Calculated properties

CuI (F-43m)
functional: r2SCAN meta-GGA
remark: a coarse k-mesh leaves it low
relative permittivity (electronic part): 5.7
lab value: CuI (zincblende, F-43m): electronic permittivity = 5.5

V8N(100) grown on YbPd(110)
functional: r2SCAN+rVV10
ideal work of separation: 3.24 J m⁻²
shortest interatomic distance across the interface: 2.58 Å
contact potential difference Φ(V8N) − Φ(YbPd): 1.67 eV

Sc2C(01-11) grown on SiGe(110)
functional: r2SCAN+rVV10
remark: this method failed a lab check: work of separation
ideal work of separation: 2.42 J m⁻²

InGaSb2(001) [zincblende (100)] grown on Sr2TiO4(001)
functional: r2SCAN+rVV10
ideal work of separation: 0.79 J m⁻²
shortest interatomic distance across the interface: 1.90 Å
interfacial dipole: 2.84 eV

P63/mmc GaSe(0001) on I4/mmm Bi2O2Se(101)
functional: r2SCAN+rVV10
ideal work of separation: 0.27 J m⁻²
shortest interatomic distance across the interface: 3.36 Å
interfacial dipole: 0.01 eV

GaN–a-Hf0.7Ga0.3O1.85 interface
functional: r2SCAN with hybrid band edges
remark: a learned potential made the glass; this method failed a lab check: barrier for electrons
conduction band step from GaN to Hf0.7Ga0.3O1.85: 1.718 eV

ZnSiAs2(100) on a Ga2AsP(001) [zincblende (100)] substrate, lattice match 4
functional: r2SCAN+rVV10
remark: not checked against measurements
valence band step from Ga2AsP to ZnSiAs2: 0.07 eV
conduction band step from Ga2AsP to ZnSiAs2: 0.01 eV

ZnSiAs2(110) on a cubic ZnS(110) substrate
functional: r2SCAN+rVV10
remark: not checked against measurements
valence band step from ZnS to ZnSiAs2: 1.38 eV
conduction band step from ZnS to ZnSiAs2: 0.00 eV

Al3Sc(111) on HfO2(001) (tetragonal zirconia type)
functional: r2SCAN+rVV10
remark: this method failed its lab check
ideal work of separation: 1.11 J m⁻²
Wad (capped at 2γ_metal): 1.11 J m⁻²
contact angle: 105 deg

Ni2Si(100) grown on GeSe(100)
functional: r2SCAN+rVV10
remark: this method failed a lab check: work of separation
ideal work of separation: 1.83 J m⁻²

ThIr5(0001) grown on GaS(0001)
functional: r2SCAN+rVV10
shortest interatomic distance across the interface: 2.29 Å
interfacial dipole: 0.84 eV

amorphous SiO2/largely crystalline HfO2 with a layer of Dy-Zr oxide containing 50% Dy and 50% Zr at a coverage of 3.6×10¹⁴ cations/cm²
functional: r2SCAN meta-GGA
remark: a learned potential made the glass; this method failed its lab check
threshold voltage shift ΔVth: -0.064 V
thickness added by the inserted layer: 1.340 Å
formation energy E_f per cation (crystalline oxide reference): 0.069 eV

InAs(100) on a CuInTe2(001) substrate, lattice match 2
functional: r2SCAN+rVV10
remark: not checked against measurements
valence band step from CuInTe2 to InAs: -0.76 eV
conduction band step from CuInTe2 to InAs: -1.02 eV

CsPbCl3(110) grown on Na2S5(110)
functional: r2SCAN+rVV10
ideal work of separation: 0.42 J m⁻²
shortest interatomic distance across the interface: 2.62 Å
interfacial dipole: 0.63 eV

V2MoO8(010) on a CsPbCl3(110) substrate
functional: r2SCAN+rVV10 with HSE06 band edges
valence band step from CsPbCl3 to V2MoO8: -2.88 eV

Au(111) on B-type pentoxide-structured Nb2O5(100)
functional: r2SCAN+rVV10 with HSE06 band edges
electron barrier height: 0.46 eV

TiAl3 on SiGe(110)
functional: r2SCAN meta-GGA
γ_int: 0.97 J m⁻²

P-3m1 La2O3(0001) on F-43m AlP(111)A
functional: r2SCAN+rVV10 with HSE06 band edges
valence band step from AlP to La2O3: -2.72 eV
conduction band step from AlP to La2O3: 0.28 eV

HfMn/a-Al2O3
functional: r2SCAN meta-GGA
remark: a learned potential made the glass
work function of the metal surface exposed by separating the interface: 3.448 eV
unrelaxed Wad: 3.473 J m⁻²

crystalline Nb3HfN4/a-HfO2, interfacial oxygen 7 nm⁻²
functional: r2SCAN with HSE06 band edges
remark: a learned potential made the glass; doubtful
hole barrier height: 2.652 eV

junction between AlGaN (Al content 18.75%) and AlGaN (Al content 31.25%), strained to GaN (0001)
functional: HSE06+SOC
remark: this method failed a lab check: barrier for holes
valence band step from Al0.3125Ga0.6875N to Al0.1875Ga0.8125N: 0.082 eV

Pm-3m LaSn3(111) on Fm-3m Co2MnSi(111)
functional: r2SCAN+rVV10
ideal work of separation: 2.98 J m⁻²
shortest interatomic distance across the interface: 2.47 Å
contact potential difference Φ(LaSn3) − Φ(Co2MnSi): -0.23 eV

β-Ga2O3(001) covered by GdB6
functional: r2SCAN meta-GGA
γ_int: -0.96 J m⁻²

TiSi2(001) (Fddd) grown on In4Sn3O12(001)
functional: r2SCAN+rVV10
shortest interatomic distance across the interface: 1.69 Å
interfacial dipole: -1.16 eV